DFT results

Compound, Symmetry, System, Functional, Remark, Energy of substitution [eV]
Au5Sb, R32, "phosphorus dopant on an antimony site, 1-in-4 replacement", PET-OMAD-S (machine-learned potential), -, 0.7
strontium digallide, P6/mmm, "calcium dopant on a strontium site, 1-in-8 replacement", PBEsol, -, 0.1
Bi3SbTe6, R3m, "hafnium dopant on a bismuth site (site 2 of 3), 1-in-12 replacement", rVV10, -, -0.8
α-silicon nitride, P31c, "antimony dopant on a silicon site (site 2 of 2), 1-in-12 replacement", PBE, doubtful, 6.5
Ti3MoAl2N2, P3m1, "O substituting for N (next to 6 Ti), 1 in 8", PBE, -, -1.2
WSTe, P-6m2, "arsenic dopant on a sulfur site, 1-in-8 replacement", SevenNet-l3i5 (machine-learned potential), doubtful: it includes the strain energy of another functional's geometry, 1.3
ordered Ge0.375Si0.625, P1, "bismuth dopant on a germanium site (site 1 of 3), 1-in-12 replacement", PET-OMAD-S (machine-learned potential), -, 1.4
B2 potassium iodide, -, "tellurium dopant on an iodine site, 1-in-16 replacement", PET-OMat-S (machine-learned potential), -, 2.1
Pt2Ni2SiGe3, Pm, "Pb substituting for Pt (next to 5 Ge, 4 Ni and 1 Si), 1 in 8", r2SCAN+rVV10, doubtful: it includes the strain energy of another functional's geometry, 4.5
PdSbSe, P213, "Br substituting for Se, 1 in 8", PET-OMAD-S (machine-learned potential), -, 0.4
C, Fd-3m, "P substituting for C, 1 in 54", PBE, -, 6.3
ZnMgGeO4, Imma, "copper dopant on a zinc site, 1-in-4 replacement", r2SCAN, -, 2.1
KCuH3, I4/mcm, "Y substituting for K, 1 in 8", LDA, doubtful: it includes the strain energy of another functional's geometry, -2.6
ZrAl, P-6m2, "tungsten dopant on a zirconium site, 1-in-18 replacement", r2SCAN+rVV10, doubtful: it includes the strain energy of another functional's geometry, 0.6
Cu4SbAs, P4mm, "Ge substituting for As, 1 in 4", optB88-vdW, doubtful: it includes the strain energy of another functional's geometry, 0.0
Al9NbTa2, Fmmm, "hafnium dopant on a tantalum site, 1-in-6 replacement", PBE, -, -0.2